First-principles data

With PET-OMat-S (machine-learned potential), we obtain for BaCaAg2As2 [P-3m1] (-0.75% uniaxial strain along [11-20]) a cell volume per atom of 25 Å³/atom. Calculations on Nb6Cr [C2/m] with r2SCAN yield a density of 8.471 g/cm3, a ⟨dNN⟩ of 2.727 Å, a lattice parameter along the a axis of 10.24 Å, a lattice constant b of 3.233 Å, a c-axis length of 7.312 Å and a lattice parameter β (conventional cell) of 99.21 deg.